DFT results

[r2SCAN+rVV10] cubic MgS (100) covered by hexagonal Pt2B (0001): shortest nearest-neighbor distance across the interface = 2.45 angstrom, interface dipole (ID) = 2.18 eV
[r2SCAN+rVV10] orthorhombic SrBi2Ta2O9 (110) covered by tetragonal CoSn2 (100): shortest nearest-neighbor distance across the interface = 2.05 angstrom, interface dipole (ID) = 0.58 eV
[r2SCAN+rVV10] ilmenite-type CaSnO3 (10-14) covered by cubic HfRu (110): shortest nearest-neighbor distance across the interface = 2.08 angstrom, interface dipole (ID) = 1.12 eV
[r2SCAN+rVV10] hexagonal BaAgSb (10-10) covered by orthorhombic NiSi (001): shortest nearest-neighbor distance across the interface = 2.46 angstrom, interface dipole (ID) = 0.93 eV
[r2SCAN+rVV10] tetragonal LaOF (001) covered by cubic VN (100): shortest nearest-neighbor distance across the interface = 2.08 angstrom, interface dipole (ID) = -0.31 eV
[r2SCAN+rVV10] orthorhombic RuP2 (101) covered by bcc K (100): shortest nearest-neighbor distance across the interface = 2.98 angstrom, interface dipole (ID) = -3.00 eV
[r2SCAN+rVV10] cubic SrZrO3 (100) covered by trigonal SiTe2 (01-11): shortest nearest-neighbor distance across the interface = 1.98 angstrom, interface dipole (ID) = 1.09 eV
[r2SCAN+rVV10] rhombohedral NaInSe2 (10-14) covered by hexagonal NbN (10-10): shortest nearest-neighbor distance across the interface = 3.24 angstrom, interface dipole (ID) = 0.64 eV